formula; case; theory; remark; impurity segregation energy with respect to a substitutional lattice site in bulk CoSi (negative if bound) [eV]
P replacing Co at the coincidence heterointerface of CoSi(001) in the B20 structure and the N-terminated (111) face of TiN; solute on an Co site 0.7 Å from the interface, one per 1.15 nm², 6:15 cell match, 0° rotation, TiN strain 1.5% and -2.4%; r2SCAN; "not checked against measurements; an idealized interface, with no sites tried inside the TiN; r2SCAN probably overstates its magnetism; may not be fully relaxed; the host has moments that may be an artifact; the interface was relaxed in a higher electronic state"; -3.59
Mn substituting for Co at the coincidence interface of B20 CoSi(001) with O-terminated α-quartz SiO2(0001); substituting for Co 1.7 Å from the interface plane, one solute atom per 1.54 nm², matched at 8:7 surface cells, rotated by 0°, SiO2 strained by 2.9% and 1.8%; r2SCAN; "not checked against measurements; an idealized interface, with no sites tried inside the SiO2; the partner has distorted; r2SCAN probably overstates its magnetism; the host has moments that may be an artifact; the interface was relaxed in a higher electronic state"; -0.66